Computed values

Compound & Symmetry & Case & Functional & Remark & Result \\
\hline
AlVMoO7 & Pnma, No. 62 & hole carriers & r²SCAN + SOC & - & S (900 K, doping 1e+18 cm⁻³) 821 uV/K; S (900 K, doping 1e+19 cm⁻³) 623 uV/K; S (900 K, doping 1e+20 cm⁻³) 425 uV/K; S (900 K, doping 1e+21 cm⁻³) 232 uV/K \\
Pt3O4 & Pm-3n, No. 223 & - & r2SCAN & - & average vibrational frequency of the platinum atoms 168 cm⁻¹; average vibrational frequency of the oxygen atoms 510 cm⁻¹ \\
Cu2CdGeTeS3 & Cm, No. 8 & at 300 K & r2SCAN & - & frequency at which the normalised accumulated lattice thermal conductivity reaches 50% 29 cm⁻¹; frequency at which the normalised accumulated lattice thermal conductivity reaches 90% 57 cm⁻¹ \\
CaAg2SnS4 & I-42m & - & r²SCAN and r²SCAN+rVV10 & - & static k value 8.6 \\
LiSiON & Pca21 & - & r2SCAN & - & highest polar LO phonon frequency 1110 cm⁻¹ \\
AuGeP & C2, No. 5 & - & r2SCAN & signs depend on the cell's orientation & piezoelectric charge coefficient d34 1.4 pC/N; piezoelectric charge coefficient d36 -3.8 pC/N \\
CaAu4Cd2 & I4/mmm, No. 139 & - & PBEsol + SOC & - & plasma energy ħω_p 5.2 eV; rms Fermi velocity √⟨v_F²⟩ 0.81 ×10⁶ m/s; sum of the spin-up and spin-down DOS at the Fermi energy 0.31 per eV per atom; λ 0.29; transport EPC parameter 0.30; median phonon energy weighted by α_tr²F(ω)/ω 7.7 meV \\
AlSiAsS & P3m1 & at 300 K & r²SCAN+rVV10 & - & median phonon MFP for thermal transport 170 nm; median heat-carrier speed 3.3 km/s; median τ of heat-carrying phonons 46 ps \\
LiPdGaF6 & P-31c & - & r2SCAN & - & high-frequency edge of the phonon DOS 581 cm⁻¹; average phonon frequency 295 cm⁻¹; Debye temperature from the mean phonon frequency 567 K; widest phononic band gap 0 cm⁻¹; E_ZPE 54.9 meV atom⁻¹; specific heat at constant volume at 298 K 0.626 kJ/(kg K) \\
PbFe3(PO4)(SO4)(OH)6 & R3m & - & r²SCAN+U & - & root-mean-square displacement of Pb along one axis at 298 K 0.158 Å; root-mean-square displacement of Fe along one axis at 298 K 0.079 Å; root-mean-square displacement of H along one axis at 298 K 0.147 Å; root-mean-square displacement of P along one axis at 298 K 0.077 Å; root-mean-square displacement of S along one axis at 298 K 0.075 Å; root-mean-square displacement of O along one axis at 298 K 0.098 Å \\
Rb2NaNiF6 & I4/mmm & - & r²SCAN+U & has imaginary modes; without LO-TO splitting & highest optical phonon frequency at Γ 611 cm⁻¹ \\
GeF2 & P212121, No. 19 & - & r2SCAN & signs depend on the cell's orientation & d14 (SHG) -0.24 pm/V \\